Compound & Theory & Interatomic distance R(Y-H) of the newly created bond in the first product [Å] & Mayer bond order of the new Y-H bond in the first product & q_Y (Hirshfeld, product 1) [e] & Si-Cl distance (new bond, second product) [Å] & Si–Cl Mayer bond order in the second product (new bond) & Partial atomic charge of silicon in the second product (Hirshfeld method) [e] \\
\hline
the gas-phase ligand exchange YCl3 + SiH(CH3)3 → YHCl2 + SiCl(CH3)3 & ωB97X-D3(BJ) & 1.97 & 0.95 & 0.86 & 2.08 & 1.09 & 0.39 \\